Calculated properties

HSEsol gives GeO in P4/nmm (at 1 GPa) a calculated band gap Eg of 1.31 eV.
SevenNet-0 (machine-learned potential) gives HfGe4SiN8 in R3m (+1.6% biaxial strain in the (10-10) plane) a cell volume per atom of 10.7 A^3/atom.
SevenNet-0 (machine-learned potential) gives W3MoO12 in P4/mmm (remark: without LO-TO splitting) a top zone-centre optical mode of 953 cm-1.
DFT-LDA gives PbTaO3 in Pm-3m (at 20 GPa) a calculated band gap Eg of 0.00 eV.
PBE+D3(BJ) predicts that Cd6S5Se in P-4m2 has a bulk modulus of 58 GPa.
DFT (PBEsol) gives NaS in Fm-3m (at 6 GPa) a density of states N(E) averaged over approximately EF ± 0.2 eV of 1.532 states/eV per atom and an average band velocity magnitude at EF of 2.420 10⁵ m/s.
MACE-MPA-0 (machine-learned potential) gives GeSi2O6 in C222 a cell volume per atom of 14.8 A^3/atom.
DFT (r2SCAN) gives CdZn2O3 in Cm (+0.75% shear strain between [100] and [010]) an energy relative to the unstrained structure of 0.046 meV per atom and a shear component of the stress tensor of 0.198 GPa.
SevenNet-0 (machine-learned potential) predicts that TlGaAlSb3 in Imm2 has a lowest optical-branch frequency at the BZ center (negative for an imaginary mode) of 41.65 cm-1.
DFT-LDA predicts that Co3Ni2 in C2/m has a density of states N(E) averaged over approximately EF ± 0.2 eV of 1.008 states/eV per atom, a spin polarisation of the electronic states near the Fermi level of -67.02 % and a maximum spin magnetic moment on a single atom of 1.620 μ_B.
DFT (PBEsol) predicts that MgCdS2 in R-3m has an average electron effective mass of 0.28 m0.
DFT (PBEsol) predicts that GeAl2SnO6 in R3 (remark: doubtful: it includes the strain energy of another functional's geometry) has a formation energy of -2.16 eV per atom.
PET-MAD-S 1.6 (machine-learned potential) predicts that WP in P-6m2 has a formation energy of -0.40 eV per atom.
r2SCAN+D3(BJ) gives cubic Ag2O in Pn-3m a calculated minimum direct band gap of 0.285 eV. In experiments on Ag2O (Pn-3m), the band gap is 1.2 eV (approximate value).
DFT (PBEsol) gives SnSi2Ge3 in P3m1 (+2% uniaxial strain along [0001]) a density of states N(E) averaged over approximately EF ± 0.2 eV of 0.080 states/eV per atom, an energy relative to the unstrained structure of 3.772 meV per atom and a uniaxial stress (tension positive) of 2.459 GPa.
DFT (PBEsol) gives MgHf2O5 in Cmcm (at 5 GPa) a length of lattice vector a of 3.903 Å, a unit-cell parameter b of 10.17 Å, a c-axis lattice parameter of 10.23 Å, a mass per unit volume of 7.549 g cm⁻³, a ⟨dNN⟩ of 1.993 Å and a shortest O–X distance (X in the first shell) of 1.954 Å.
DFT (PBEsol) predicts that SnTiO3 in Amm2 has a harmonic mean of the directional hole effective masses of 0.439 m0.
DFT (PBEsol) predicts that RbLiTa2O6 in Fm-3m (at 7.5 GPa) has a length of lattice vector a of 7.875 Å, a mass per unit volume of 7.484 g cm⁻³, a ⟨dNN⟩ of 2.132 Å, a shortest Li–X distance (X in the first shell) of 2.784 Å, a first-shell Li bond distance (max.) of 2.784 Å and a volumetric change of -3.332 %.
EAM (force field) predicts that TiTaWCo9 in P3m1 (-2.4% uniaxial strain along [0001]) has a cell volume per atom of 12.3 A^3/atom.
SCAN gives TiV2NbO8 in Cmmm a density of states N(E) averaged over approximately EF ± 0.4 eV of 0.270 states/eV per atom, a spin polarisation of the electronic states near the Fermi level of 98.33 % and a maximum spin magnetic moment on a single atom of 1.403 μ_B.
PET-OMat-S (machine-learned potential) gives Cd5Sn in R32 a cell volume per atom of 24.2 A^3/atom.
WC gives HfZrSnO6 in P3m1 a calculated band gap Eg of 2.37 eV.
DFT (r2SCAN) gives LiAlNb2O6 in Pmm2 a density of states N(E) averaged over approximately EF ± 0.2 eV of 0.323 states/eV per atom.
MACE-MPA-0 (machine-learned potential) predicts that half-Heusler HfNiSi has a lowest optical-branch frequency at the BZ center (negative for an imaginary mode) of 205.7 cm-1.
DFT (PBEsol) gives Zr2N2S in P63/mmc (at 4.5 GPa) a volumetric change of -2.444 %.
DFT-LDA gives cubic Heusler Mn3Ge (remark: doubtful: it includes the strain energy of another functional's geometry) a formation energy of -0.08 eV per atom.
PBE+U predicts that Na2MnZnF6 in P4/mmm has a length of lattice vector a of 4.138 Å and a c-axis lattice parameter of 8.243 Å.
BLYP gives AlBN2 in P3m1 (-1.2% uniaxial strain along [0001]) a calculated minimum direct band gap of 5.332 eV.
DFT-LDA predicts that Zr3S5Se in P3m1 (remark: doubtful: the gap is so narrow that the bands may be inverted) has an average electron effective mass of 0.53 m0.
DFT (PBE) predicts that Y2TaNbO8 in C2 (+1.5% uniaxial strain along [010]) has a cell volume per atom of 12.6 A^3/atom.
DFT (PBE) gives ZnIn2GeO6 in P-6m2 (at 16 GPa) (remark: doubtful) a c-axis lattice parameter of 11.63 Å.
MACE-MPA-0 (machine-learned potential) predicts that Ca4BiAs in I4mm has a VRH shear modulus G of 24.15 GPa, a Hill Young's modulus EH of 57.93 GPa, a single-crystal elastic constant C11 of 57.05 GPa, a single-crystal elastic constant C12 of 14.84 GPa, a single-crystal elastic constant C13 of 16.43 GPa and a single-crystal elastic constant C33 of 84.44 GPa.